DFT results

Ti on Al's site next to interstitial H in wurtzite AlN (space group P63mc) (charge +1, spin 1/2, about Cs symmetry, nucleus: Al with 4 N at 1.88 to 1.90 Å, 3.21 Å from the atom with the most spin) was studied in DD-PBE0 on HSE06 geometries (remark: this charge is never the stable one; the isotropic part lacks core polarization), where its isotropic component of the aluminum-27 hyperfine interaction equals 16.3 MHz and its axial part b of the aluminum-27 hyperfine interaction (A∥ = A_iso + 2b) equals 1.30 MHz.
Substitutional Ca on the Al site complexed with substitutional Ge on the Al site in α-Al2O3 (charge -1, spin 1/2, about C3 symmetry, nucleus: Al with 6 O at 1.84 to 1.99 Å, 3.51 Å from the atom with the most spin, mean of 3 alike) was studied in DFT-HSE06 (remark: this charge is never the stable one; the isotropic part lacks core polarization), where its isotropic component of the aluminum-27 hyperfine interaction equals 7.54 MHz and its axial part b of the aluminum-27 hyperfine interaction (A∥ = A_iso + 2b) equals 0.67 MHz.
Substitutional Al on the Zr site complexed with H in an interstitial position in monoclinic ZrO2 (charge -1, spin 1/2, about C1 symmetry, nucleus: Al with 6 O at 1.88 to 2.10 Å, part of the defect, 4.25 Å from the atom with the most spin) was studied in PBEsol on HSE06 geometries (remark: this charge is never the stable one; the isotropic part lacks core polarization), where its isotropic component of the aluminum-27 hyperfine interaction equals 0.34 MHz and its axial part b of the aluminum-27 hyperfine interaction (A∥ = A_iso + 2b) equals 0.10 MHz.